Ruddlesden-Popper-type Sr3Hf2O7, (001) film at 0% biaxial strain, space group Cmc21, the ideal Ruddlesden-Popper cell's axes a ≤ b, single domain at 0 K and fixed strain by DFT-PBEsol (remark: not checked against measurements) -> smallest eigenvalue of the static dielectric tensor 17.7, middle eigenvalue of ε_static 24.4, largest eigenvalue of the static dielectric tensor 32.7
rutile TiO2 with 1 Hf for Ti in 8 formula units, (110) film clamped to the lattice of SnO2, space group Cm, the ideal rutile cell's axes a ≤ b, single domain at 0 K and fixed strain by r²SCAN+rVV10 with PBEsol's Born charges and ε∞ (remark: this method missed its lab check; functionals give different space groups; for one orientation of the dopants; the cell is polar, so this may be a frozen ferroelectric's response; undoped rutile TiO2 comes out much too soft) -> smallest eigenvalue of the static dielectric tensor 55.0, middle eigenvalue of ε_static 108, largest eigenvalue of the static dielectric tensor 158
perovskite-type GdScO3, (001)-oriented film under +1% biaxial strain, space group P21/m, pseudocubic axes with a ≤ b, single domain, 0 K, constant strain by r²SCAN+rVV10 with PBEsol's Born charges and ε∞ (remark: not checked against measurements) -> smallest eigenvalue of the static dielectric tensor 21.5, middle eigenvalue of ε_static 25.9, largest eigenvalue of the static dielectric tensor 28.9
SrTiO3 (perovskite, 8 f.u. cell, 4 Ba in place of Sr), one quasi-random cell, (001) film at +2% biaxial strain, space group Ama2, pseudocubic axes a ≤ b, single domain at 0 K and fixed strain by r²SCAN+rVV10 with PBEsol's Born charges and ε∞ (remark: this method missed its lab check; for one orientation of the dopants; the cell is polar, so this may be a frozen ferroelectric's response; omits the quantum motion that keeps real SrTiO3 non-polar) -> smallest eigenvalue of the static dielectric tensor 28.4, middle eigenvalue of ε_static 52.5, largest eigenvalue of the static dielectric tensor 108
perovskite LaAlO3, (110) film at +2% biaxial strain, space group C2/c, pseudocubic axes a ≤ b, single domain at 0 K and fixed strain by DFT-PBEsol (remark: not checked against measurements) -> smallest eigenvalue of the static dielectric tensor 25.7, middle eigenvalue of ε_static 28.7, largest eigenvalue of the static dielectric tensor 34.4
perovskite BaTiO3 with 1 N for O and 1 F for O in 8 formula units, lowest arrangement found, stress-free, space group Cm, pseudocubic axes a ≤ b ≤ c, single domain at 0 K and fixed strain by r²SCAN+rVV10 with PBEsol's Born charges and ε∞ (remark: this method missed its lab check; functionals disagree over twofold along one direction; the cell is polar, so this may be a frozen ferroelectric's response) -> smallest eigenvalue of the static dielectric tensor 26.2, middle eigenvalue of ε_static 101, largest eigenvalue of the static dielectric tensor 153
Ruddlesden-Popper-type Sr4Hf3O10, stress-free, space group P21/c, the ideal Ruddlesden-Popper cell's axes a ≤ b, single domain at 0 K and fixed strain by DFT (LDA) (remark: the Ruddlesden-Popper cell can't hold tilts that may lower it) -> smallest eigenvalue of the static dielectric tensor 19.2, middle eigenvalue of ε_static 24.2, largest eigenvalue of the static dielectric tensor 29.9
a (001) superlattice of rock-salt MgO and BeO, 2 and 1 cation planes in turn, stress-free, space group Cc, pseudocubic axes a ≤ b, single domain at 0 K and fixed strain by r²SCAN+rVV10 with PBEsol's Born charges and ε∞ (remark: not checked against measurements; the rock-salt cell is probably only metastable; functionals give different forms of the rock-salt cell; functionals disagree over twofold along one direction; functionals give different space groups; r2SCAN+rVV10 misses the rise in permittivity seen in real (Be,Mg)O films) -> smallest eigenvalue of the static dielectric tensor 8.25, middle eigenvalue of ε_static 8.57, largest eigenvalue of the static dielectric tensor 10.1
perovskite BaTiO3 with 4 Hf for Ti in 8 formula units, one quasi-random cell, stress-free, space group Cc, pseudocubic axes a ≤ b ≤ c, single domain at 0 K and fixed strain by r²SCAN+rVV10 with PBEsol's Born charges and ε∞ (remark: this method missed its lab check; the cell is polar, so this may be a frozen ferroelectric's response) -> smallest eigenvalue of the static dielectric tensor 47.2, middle eigenvalue of ε_static 51.1, largest eigenvalue of the static dielectric tensor 51.6
rutile TiO2 with 1 Y for Ti and 1 Sb for Ti in 8 formula units, lowest arrangement found, stress-free, space group C2, the ideal rutile cell's axes a ≤ b, single domain at 0 K and fixed strain by DFT (LDA) (remark: the same calculation in r2SCAN+rVV10 missed its lab check; functionals disagree on whether it's polar; the cell is polar, so this may be a frozen ferroelectric's response; undoped rutile TiO2 comes out much too soft) -> smallest eigenvalue of the static dielectric tensor 30.9, middle eigenvalue of ε_static 58.3, largest eigenvalue of the static dielectric tensor 137
8-formula-unit perovskite BaTiO3 cell containing 1 Ba in place of Ti and 1 vacant O site, lowest-energy configuration found, relaxed at zero stress, space group Cm, pseudocubic axes a ≤ b ≤ c, single domain, clamped, 0 K by DFT-PBEsol (remark: the same calculation in r2SCAN+rVV10 missed its lab check; a very soft mode makes the permittivity uncertain along one axis; the cell is polar, so this may be a frozen ferroelectric's response) -> smallest eigenvalue of the static dielectric tensor 20.1, middle eigenvalue of ε_static 71.9, largest eigenvalue of the static dielectric tensor 113
rutile phase of TiO2, (111) film at +3% biaxial strain, space group Cc, the ideal rutile cell's axes a ≤ b, single domain at 0 K and fixed strain by DFT (LDA) (remark: the same calculation in r2SCAN+rVV10 missed its lab check; functionals disagree on how polar it is; the cell is polar, so this may be a frozen ferroelectric's response; undoped rutile TiO2 comes out much too soft) -> smallest eigenvalue of the static dielectric tensor 117, middle eigenvalue of ε_static 180, largest eigenvalue of the static dielectric tensor 890
TiO2/HfO2 superlattice (rutile phase, (110) stacking), period of 2 + 2 cation planes, zero-stress cell, P-1 symmetry, axes of the ideal rutile cell with a ≤ b, single domain, constant strain, T = 0 K by r²SCAN+rVV10 with PBEsol's Born charges and ε∞ (remark: this method missed its lab check; undoped rutile TiO2 comes out much too soft) -> smallest eigenvalue of the static dielectric tensor 22.9, middle eigenvalue of ε_static 40.6, largest eigenvalue of the static dielectric tensor 79.6
rutile TiO2 with 1 Pb for Ti and 2 interstitial H in 8 formula units, lowest arrangement found, stress-free, space group Cm, the ideal rutile cell's axes a ≤ b, single domain at 0 K and fixed strain by DFT-PBEsol (remark: the same calculation in r2SCAN+rVV10 missed its lab check; undoped rutile TiO2 comes out much too soft) -> smallest eigenvalue of the static dielectric tensor 17.3, middle eigenvalue of ε_static 40.8, largest eigenvalue of the static dielectric tensor 65.7
anatase-phase TiO2 in which 1 Ca and 2 Ta replace Ti atoms in a cell of 8 formula units, most stable ordering identified (P1), optimized at zero stress, undistorted anatase axes labeled so that a ≤ b, single-domain state at 0 K and fixed strain by r²SCAN+rVV10 with PBEsol's Born charges and ε∞ (remark: this method missed its lab check; the cell is polar, so this may be a frozen ferroelectric's response) -> smallest eigenvalue of the static dielectric tensor 20.2, middle eigenvalue of ε_static 37.4, largest eigenvalue of the static dielectric tensor 53.5
Ruddlesden-Popper Ca3Zr2O7, (001) film at 0% biaxial strain, space group Cmc21, the ideal Ruddlesden-Popper cell's axes a ≤ b, single domain at 0 K and fixed strain by DFT-PBEsol (remark: not checked against measurements) -> smallest eigenvalue of the static dielectric tensor 23.7, middle eigenvalue of ε_static 28.1, largest eigenvalue of the static dielectric tensor 29.7